First-principles data

r2SCAN+rVV10 on a learned potential's paths run on Al4SbAs3 [P-43m, cubic], migration of the Al interstitial, ion charge: 3, path: the easiest finished: diffusion barrier = 0.79 eV